DFT results

Q: What does r²SCAN give for AuPdV2S4 [P312] (under uniaxial strain of +1% in the [0001] direction)?
A: The density of states within about 0.4 eV of the Fermi level is 0.458 states/eV per atom, the energy relative to the unstrained cell is 1.853 meV/atom and the uniaxial stress, positive in tension is 3.551 GPa.

Task: estimate the SCAN result for WN [P63mc].
Answer: density of states within about 0.4 eV of the Fermi level 0.363 states/eV per atom

Task: estimate the vdW-DF2 result for In3AlRh2Cu2Fe4Hf4 [Fmm2].
Answer: density of states within about 0.4 eV of the Fermi level 0.587 states/eV per atom and largest spin moment on one atom 0.937 μB

Q: What does AM05 give for CuAg3Br8 [R-3m] (pressure: 1 GPa)?
A: The density of states within about 0.4 eV of the Fermi level is 0.899 states/eV per atom.

Task: estimate the DFT-LDA result for Ge8SiC7 [P3m1] (+0.8% biaxial strain in the (0001) plane).
Answer: density of states within about 0.4 eV of the Fermi level 0.243 states/eV per atom

Q: What does EV93 give for NiAg9Ta2 [P4/mmm] (remark: doubtful: a missing or small moment may come from starting with too little spin, or none)?
A: The density of states within about 0.4 eV of the Fermi level is 1.180 states/eV per atom and the largest spin moment on one atom is 0.003 μB.

Task: estimate the r2SCAN+SOC result for AlIr6Sc5 [Immm].
Answer: density of states within about 0.4 eV of the Fermi level 0.204 states/eV per atom

Q: What does r2SCAN+rVV10 give for Au2Ag4Pd3Mn2 [C2/m] (in the ferromagnetic phase)?
A: The density of states within about 0.4 eV of the Fermi level is 0.334 states/eV per atom, the spin polarisation near the Fermi level is -17.63 % and the largest spin moment on one atom is 4.378 μB.

Q: What does DFT-LDA give for In3Cs [I-4m2]?
A: The density of states within about 0.4 eV of the Fermi level is 0.186 states/eV per atom.

Task: estimate the vdW-DF-cx result for Zn6AuMn [P4/mmm] (spin-paired calculation).
Answer: density of states within about 0.4 eV of the Fermi level 0.716 states/eV per atom

Task: estimate the r2SCAN+D3(BJ) result for TiMo3S2Se4Te2 [P3m1].
Answer: density of states within about 0.4 eV of the Fermi level 0.222 states/eV per atom, spin polarisation near the Fermi level 23.11 % and largest spin moment on one atom 0.716 μB

Task: estimate the rev-vdW-DF2 result for Al5B2N5P2 [R3m].
Answer: density of states within about 0.4 eV of the Fermi level 0.272 states/eV per atom

Q: What does r2SCAN+D3(BJ) give for Pt3TaSe8 [C2/m]?
A: The density of states within about 0.4 eV of the Fermi level is 0.262 states/eV per atom.

Task: estimate the DFT-LDA result for Ag10AuPt [Cm] (under uniaxial strain of +0.8% in the [010] direction).
Answer: density of states within about 0.4 eV of the Fermi level 0.294 states/eV per atom

Task: estimate the GGA-PBEsol result for lanthanum diantimonide [P4/nmm].
Answer: density of states within about 0.4 eV of the Fermi level 0.713 states/eV per atom

Task: estimate the r²SCAN result for PbV12As3 [Fm-3] (using the V12GeAs3 cell parameters).
Answer: density of states within about 0.4 eV of the Fermi level 0.774 states/eV per atom

Task: estimate the WC result for Co6Hf3B3Si2Ge [Fmm2] (-2.25% biaxial strain parallel to (001)).
Answer: density of states within about 0.4 eV of the Fermi level 0.538 states/eV per atom

Q: What does r²SCAN give for HfTiCo2B6 [C2/m] (at 2.5 GPa)?
A: The density of states within about 0.4 eV of the Fermi level is 0.226 states/eV per atom.

Q: What does GGA-PBEsol give for CrAu5 [C2/m] (-2% uniaxial strain along [001])?
A: The density of states within about 0.4 eV of the Fermi level is 0.438 states/eV per atom, the largest spin moment on one atom is 3.512 μB, the energy relative to the unstrained cell is 2.909 meV/atom and the uniaxial stress, positive in tension is -2.728 GPa.

Q: What does r²SCAN give for CuSrO6I [P-31c] (-1% biaxial strain parallel to (0001)) (remark: doubtful: the average over energy may be far from the value at the Fermi level itself, and can even change the other way)?
A: The density of states within about 0.4 eV of the Fermi level is 0.552 states/eV per atom.

Q: What does SG4 give for Ba7Sb3N2 [I4/mmm] (pressure: 3 GPa)?
A: The density of states within about 0.4 eV of the Fermi level is 0.450 states/eV per atom.

Q: What does revTPSS give for NbGeC2 [P3m1] (-2% biaxial strain parallel to (0001))?
A: The density of states within about 0.4 eV of the Fermi level is 0.335 states/eV per atom.

Q: What does r2SCAN+D3(BJ) give for Al3B3N4As2 [Amm2]?
A: The density of states within about 0.4 eV of the Fermi level is 0.128 states/eV per atom.

Q: What does r²SCAN give for Sn6Cu3Pd2Co [P3m1]?
A: The density of states within about 0.4 eV of the Fermi level is 0.434 states/eV per atom.